Calculated properties

[r²SCAN] orthorhombic Nb24Te7Br (space group No. 65), well-separated dopants (remark: doubtful): binding energy E_b of the defect pair (negative for attraction) = 0.091 eV
[PET-OMat-S (machine-learned potential)] orthorhombic GeSi2 (space group No. 38), neutral Si monovacancy (site 4 of 4), Ge-rich limit, 36-atom supercell: formation enthalpy = 2.90 eV
[DSH] rhombohedral Sb2Se2Te (space group No. 160), Bi replacing Sb (next to 6 Se), substitution level 1/14: calculated largest eigenvalue gap in the neighborhood of the Fermi level = 0.593 eV, calculated E_gap (HOMO-LUMO) = 0.593 eV
[TM] AuSnSb (space group P213), (001) surface, 6.6 Å film (remark: doubtful: the cells may differ in a second way, such as a distortion that only some of them made, so their differences needn't come from the stated change): work function Φ = 4.30 eV
[GGA-PBEsol] Co3Ni (space group R-3m), (11-20) surface, 3.7 Å film: work function Φ = 4.58 eV
[r2SCAN+SOC] rhombohedral GeSi6C (11-20) (space group No. 160), d_slab = 9.2 Å: surface energy σ = 1.35 J/m²
[PBEsol+DMFT] tetragonal intermetallic TiTa3Co8 (space group No. 115), Sn replacing Ta (next to 12 Co and 4 Ta), substitution level 1/6: maximum dynamically screened moment of a d shell in the paramagnetic state = 0.316 μB, largest equal-time local magnetic moment of any d shell = 1.621 μB
[r²SCAN] monoclinic RhAsP (100) (space group No. 14), d_slab = 10.9 Å: ionization energy = 5.29 eV
[AM05] tetragonal intermetallic Sc3RuAg2 (110) (space group No. 123), d_slab = 9.2 Å: work function Φ = 3.14 eV
[HSE] tetragonal intermetallic Sc4ZrPd5 (110) (space group No. 123), d_slab = 6.8 Å: work function Φ = 3.61 eV
[HSE] orthorhombic intermetallic TaRuCoPt (space group No. 47): DOS near E_F (about ±0.4 eV) = 0.293 states/eV per atom
[GGA-PBEsol] Sr9In3O2 (space group P-3m1), neutral In interstitial, 28-atom cell: DOS near E_F (about ±0.4 eV) = 0.862 states/eV per atom